formula; symmetry; case; functional; result
Li2TaNbO6; R-3; (0001) in-plane biaxial strain of +4.5%; GGA-PBEsol; "a-axis lattice constant 5.399 angstrom; lattice parameter c 13.31 angstrom; density 5.690 g/cm3; mean distance to the closest neighbouring atom 2.024 angstrom; shortest Nb nearest-neighbour distance 1.994 angstrom; longest Nb bond length in the first coordination shell 1.994 angstrom"
Ca2TiSnO6; P4/mmm; -; AM05; computed bandgap energy 1.89 eV